{"compound": "monoclinic Na3Pu2Te6Y", "space_group": "C2/m", "method": "r2SCAN+rVV10", "Pu-projected spin moment magnitude from a calculation with spin-orbit coupling [μ_B]": 4.79}
{"compound": "monoclinic S6TiTl2U2", "space_group": "C2/m", "method": "r2SCAN+rVV10", "U-projected spin moment magnitude from a calculation with spin-orbit coupling [μ_B]": 2.01, "Ti-projected spin moment magnitude from a calculation with spin-orbit coupling [μ_B]": 0.91, "total spin magnetic moment with spin-orbit coupling [μB per formula unit]": 5.76}
{"compound": "NpOS", "space_group": "P4/nmm", "method": "r2SCAN meta-GGA", "Np-projected spin moment magnitude from a calculation with spin-orbit coupling [μ_B]": 2.56, "total spin magnetic moment with spin-orbit coupling [μB per formula unit]": 2.86}
{"compound": "hexagonal AsCo2Te", "space_group": "P-6m2", "method": "r2SCAN meta-GGA", "Co-projected spin moment magnitude from a calculation with spin-orbit coupling [μ_B]": 1.41, "total spin magnetic moment with spin-orbit coupling [μB per formula unit]": 2.52}
{"compound": "monoclinic PuRbS4V", "space_group": "P21/m", "method": "r2SCAN+rVV10", "Pu-projected spin moment magnitude from a calculation with spin-orbit coupling [μ_B]": 4.58, "V-projected spin moment magnitude from a calculation with spin-orbit coupling [μ_B]": 0.86, "total spin magnetic moment with spin-orbit coupling [μB per formula unit]": 5.85}
{"compound": "cubic CoPtSi", "space_group": "F-43m", "method": "r2SCAN meta-GGA", "Co-projected spin moment magnitude from a calculation with spin-orbit coupling [μ_B]": 0.94}
{"compound": "SrPuF5", "space_group": "C2/c", "method": "r2SCAN meta-GGA", "Pu-projected spin moment magnitude from a calculation with spin-orbit coupling [μ_B]": 4.28}
{"compound": "tetragonal Cl6NbRb2Tl", "space_group": "I4/m", "method": "r2SCAN+rVV10", "Nb-projected spin moment magnitude from a calculation with spin-orbit coupling [μ_B]": 1.24}
{"compound": "tetragonal Ga2HfTi2", "space_group": "P4/mbm", "method": "r2SCAN meta-GGA", "Ti-projected spin moment magnitude from a calculation with spin-orbit coupling [μ_B]": 0.70}
{"compound": "tetragonal BeCe2Pt4Si3", "space_group": "P-4m2", "method": "r2SCAN meta-GGA", "Ce-projected spin moment magnitude from a calculation with spin-orbit coupling [μ_B]": 0.81}
{"compound": "cubic Ra2MnCmO6", "space_group": "Fm-3m", "method": "r2SCAN+U", "Mn-projected spin moment magnitude from a calculation with spin-orbit coupling [μ_B]": 2.91, "absolute local spin moment on curium including SOC [μ_B]": 5.46, "total spin magnetic moment with spin-orbit coupling [μB per formula unit]": 8.82}
{"compound": "triclinic AuBr2Cl2Rb2", "space_group": "P-1", "method": "r2SCAN+rVV10", "Au-projected spin moment magnitude from a calculation with spin-orbit coupling [μ_B]": 0.38}